Calculated properties

Within PBEsol on HSE06 geometries, Zn_Si in Si-I (charge -1, spin 1/2, about Cs symmetry, nucleus: Si with 4 Si at 2.36 to 2.37 Å, 3.81 Å from the atom with the most spin, mean of 2 alike) is found to have a spin-up minus spin-down electron count in the atom's Voronoi cell of 0.029 electrons.
Mg_Si in 4H-SiC (4H polytype, charge +1, spin 3/2, on the quasi-cubic site of Si, about C3v symmetry, nucleus: Si with 4 C at 1.86 to 1.90 Å, 1.86 Å from the atom with the most spin, mean of 6 alike) was studied in DD-PBE0 on HSE06 geometries, where its spin-up minus spin-down electron count in the atom's Voronoi cell equals 0.006 electrons.